First-principles data

- a-SiO2 with a surface OH coverage of 4.1 per nm², reaction O-H* + Hf(OtBu)4 → O-Hf(OtBu)3* + tBuOH (Hf(OtBu)4 = tetrakis(tert-butoxo)hafnium) at a full inhibitor layer of butylphosphonic acid (bound by BuPO3H2 + OH* → PC4H10O3* + H2O; 3.4 per nm²), 1.45 nm² cell: optB88-vdW//r²SCAN+rVV10 (remark: not checked against measurements; crowded by its periodic images; from a constrained structure, not a true saddle; one patch of a glass that a learned potential made; other bonds change too; the slab has a lower form) activation energy from the adsorbed state 7.11 eV
- Si(111) with every top Si atom bearing a single H, etch step (*Si)3SiH + HF(g) + HF(g) → (*Si)3SiF + HF(g) + H2(g) (HF replacing H, with a second HF as the proton's relay), 1.15 nm² cell: r²SCAN+rVV10 (remark: this method missed its lab check on barriers) activation barrier relative to the adsorbed state 1.25 eV, relative energy of the transition state, with the separated reactants as zero 0.74 eV, ETS − E_products(ads) 2.09 eV